{"formula": "Sr6ZrO8", "sg": "Fm-3m", "case": "substitutional P on the O site (6-fold site), doped with 6.25% phosphorus", "xc": "HSE06", "computed largest spacing between adjacent energy levels near the Fermi level [eV]": 2.474, "total spin magnetic moment of the cell [μ_B]": 1, "maximum site-projected spin moment [μ_B]": 0.333}
{"formula": "Ru6NiAl7", "sg": "R-3", "case": "substitutional In on the Al site (next to 2 Ni and 6 Ru), 1 of 14 replaced", "xc": "LAK", "density of electronic states g(E) within roughly 0.4 eV on either side of the Fermi level [states/eV per atom]": 0.634}